First-principles data

Calculations on CdZn₃SeSTe₂ [P3m1, no. 156] (SL with (m, n) = (2, 2)) with LDA yield a ΔEf of -0.5 eV atom⁻¹. Calculations on an atomically thin sheet of GaSe (two monolayers stacked with a 180° twist, selenium above gallium) with PBE+D3(BJ) yield an IP of 5.5 eV. Calculations on MoAlN₂ [P3m1, no. 156] with PBEsol yield a mean density of states in a window of roughly ±0.4 eV centred on EF of 0.621 states/eV per atom. Calculations on an atomically thin sheet of ZrNBr (two monolayers stacked with a 180° twist, bromine above nitrogen) with HSE06 yield a calculated band gap of 2.5 eV.